Computed values

compound & space group & case & experiment & method & remark & result \\
\hline
monoclinic MgS₂Se₄Sr₅ & C2/m, monoclinic & - & - & MVS & - & directionally averaged hole effective mass (harmonic mean) 0.524 mₑ \\
AgAlSiSe4 & I-4 & +1% uniaxial strain along [001] & - & GGA-PBEsol & - & frequency of the lowest Γ-point optical mode (negative values denote imaginary frequencies) 51.99 cm⁻¹; average electronic part of the relative permittivity 7.587; static refractive index n(0) averaged over directions 2.755; birefringence (n_e − n_o) -0.027 \\
tetragonal Al₂AsInP₂ & I4̄m2, tetragonal & - & - & DFT-LDA & - & theoretical electronic band gap 1.38 eV \\
Sr3PtO4 & I4/mmm & - & - & GGA-PBEsol & - & Hill-averaged shear modulus G_H 39.83 GPa; aggregate Young's modulus Y (VRH) 106.0 GPa; C11 267.6 GPa; C12 137.7 GPa; C13 21.30 GPa \\
tetragonal Pd₇V & I4/mmm, tetragonal & +2% uniaxial deformation along [110], cell otherwise fixed & - & PET-OMAD-S (machine-learned potential) & - & E(ε) − E(0) 5.102 meV atom⁻¹; axial stress under uniaxial loading (tensile positive) 5.529 GPa \\
LuSnO2 & C2/m & - & - & r²SCAN & - & average DOS within approximately ±0.4 eV of the Fermi level 0.126 states/eV per atom; maximum zone-centre vibrational frequency of the computational cell 571.0 cm⁻¹ \\
rhombohedral N₂Sc₃ & R3̄m, rhombohedral & - & - & HSE & - & average DOS within approximately ±0.2 eV of the Fermi level 0.456 states/eV per atom \\
tetragonal aluminum niobate & I4₁md, tetragonal & - & - & WC & - & directionally averaged hole effective mass (harmonic mean) 1.803 mₑ \\
tetragonal HfNTa₂ & P4/nmm, tetragonal & - & - & GGA-PBEsol & - & frequency of the lowest Γ-point optical mode (negative values denote imaginary frequencies) 71.67 cm⁻¹ \\
rhombohedral NaSSeY & R3m, rhombohedral & - & - & TPSS & - & formation enthalpy -1.89 eV atom⁻¹ \\
tetragonal Cl₂HRb & I4/mcm, tetragonal & - & - & r2SCAN+D4 & - & volume 25.8 Å³/atom \\
Ir3Ru & P4/mmm & - & - & SevenNet-0 (machine-learned potential) & - & formation enthalpy -0.01 eV atom⁻¹ \\
rutile SnO2 & P42/mnm & +2% biaxial strain in the (100) plane & - & HSE & - & frequency of the lowest Γ-point optical mode (negative values denote imaginary frequencies) 142.5 cm⁻¹ \\
rhombohedral AsInO₂ & R3̄m, rhombohedral & lattice fixed to that of InScO₂ & - & SevenNet-l3i5 (machine-learned potential) & - & frequency of the lowest Γ-point optical mode (negative values denote imaginary frequencies) -145.2 cm⁻¹ \\
rhombohedral PbSSeSr & R3m, rhombohedral & - & - & HSE & - & theoretical min. direct gap 2.303 eV; directionally averaged hole effective mass (harmonic mean) 0.379 mₑ \\
orthorhombic Ge₂IrPt₅Si & Amm2, orthorhombic & - & - & SevenNet-0 (machine-learned potential) & doubtful: it relaxed to a cell whose proportions differ from the given one's by over 8%; without LO-TO splitting & highest optical phonon frequency at Γ 333 cm⁻¹ \\
monoclinic ordered InSb₀.₇₅P₀.₂₅ & Cm, monoclinic & +2% uniaxial strain parallel to [001] & - & BEEF-vdW & without LO-TO splitting & highest optical phonon frequency at Γ 256 cm⁻¹ \\
monoclinic AgNaSe₄Y₂ & P2/m, monoclinic & under 1 GPa & - & GGA-PBEsol & - & theoretical electronic band gap 1.35 eV \\
tetragonal AsCaCuN & P4/nmm, tetragonal & - & - & r²SCAN & - & average DOS within approximately ±0.2 eV of the Fermi level 0.192 states/eV per atom \\
monoclinic AuClCsF₂ & C2/m, monoclinic & - & - & PET-MAD-S 1.6 (machine-learned potential) & - & volume 27.0 Å³/atom \\
monoclinic Cd₄SSe₂Te & Cm, monoclinic & - & - & HSE & - & ρ_calc 5.396 g/cm³; mean NN distance 2.629 Å; cell parameter a 14.49 Å; unit cell dimension b 4.374 Å; length of lattice vector c 7.569 Å; cell angle beta (conventional cell) 100.2 deg \\
ferroelectric lithium niobate & R3c, rhombohedral & applied [0001]–[11̄00] shear of +3.6% & unstrained LiNbO3 (R3c): static permittivity = 28 (single crystal, along polar axis) & r²SCAN & - & low-frequency dielectric constant 33.5 \\
orthorhombic Al₃Hg₂Sc₆Zn & Cmmm, orthorhombic & - & - & GGA-PBEsol & - & longitudinal wave velocity of the polycrystalline aggregate 4.777 km s⁻¹; polycrystalline shear wave velocity 2.512 km s⁻¹; Debye temperature from elastic constants 311.0 K \\
hexagonal AuBaO₂ & P6₃/mmc, hexagonal & - & - & HISS & - & average DOS within approximately ±0.2 eV of the Fermi level 1.441 states/eV per atom \\
Ca2Si3 & C2/m & - & - & r²SCAN & - & average distance from the Si site to its first coordination shell 2.340 Å \\
Sc2HfTe4 & Cmmm & - & - & HSE & without LO-TO splitting & highest optical phonon frequency at Γ 235 cm⁻¹ \\
monoclinic As₆BGaIn₄ & Cm, monoclinic & - & - & PET-OMat-S+D3(BJ) (machine-learned potential) & - & formation enthalpy -0.02 eV atom⁻¹ \\
monoclinic Mg₂SSe₂Te₃Zn₄ & Pm, monoclinic & - & - & PBEsol+D3(BJ) & doubtful: it includes the strain energy of another functional's geometry & formation enthalpy -0.62 eV atom⁻¹ \\
tetragonal AgY₂ & I4/mcm, tetragonal & - & - & GGA-PBEsol & - & formation enthalpy -0.16 eV atom⁻¹ \\
trigonal CGe₃ & P3m1, trigonal & - & - & GGA-PBEsol & - & frequency of the lowest Γ-point optical mode (negative values denote imaginary frequencies) 64.31 cm⁻¹; ab-plane electron-phonon resistivity at 300 K 37.42 μΩ·cm; c-axis resistivity due to electron-phonon scattering at 300 K 88.68 μΩ·cm; λ_e-ph 0.507; electronic mean free path ℓ at 300 K 5.972 nm \\
rhombohedral Ge₇S₂SeTe₄ & R3m, rhombohedral & - & - & DFT-LDA & - & formation enthalpy -0.14 eV atom⁻¹ \\
KLiZrF6 & P312 & - & - & PET-MAD-S 1.6 (machine-learned potential) & without LO-TO splitting & highest optical phonon frequency at Γ 569 cm⁻¹ \\